Computed values

| compound | space group | case | theory | remark | result | experimental value |
|---|---|---|---|---|---|---|
| rock-salt LuSe | - | (1 1 0) surface, film 8.0 angstroms in thickness | GGA-PBE | - | mean distance to the nearest neighbour 2.777 Å; distance between the film's outermost nuclei 6.215 Å; shortest distance between two atoms 2.737 Å | - |
| ordered In0.75Ga0.25Sb | Cm | (0 1 0) surface, film 9.2 angstroms in thickness | vdW-DF-cx | doubtful: it includes the strain energy of another functional's geometry | surface energy 0.50 J/m2 | - |
| Al2PtCo | P4/mmm | - | GGA-PBE | - | volume 13.2 Å³/atom | - |
| SnO2 | - | In substituting for Sn in a sheet, 25% In | r²SCAN | - | work function 8.44 eV | - |
| stishovite (SiO2) | - | (0 0 1) surface, film 4.0 angstroms in thickness | RPBE | - | electron affinity 4.95 eV | SiO2 (phase not stated): electron affinity 0.9 eV |
| wurtzite BP | P63mc | (11-20) surface, 11.2 Å film | GGA-PBE | - | electron affinity 4.51 eV | - |
| Pt3RbCsS4 | Fmm2 | (1 1 0) surface, film 8.3 angstroms in thickness | GGA-PBEsol | - | work function 4.26 eV | - |
| GaAl2B3N6 | Cm | neutral Ga-on-B antisite (site 1 of 3), 36-atom cell, from the pure elements | r²SCAN+D4 | doubtful: it includes the strain energy of another functional's geometry | formation energy 2.76 eV | - |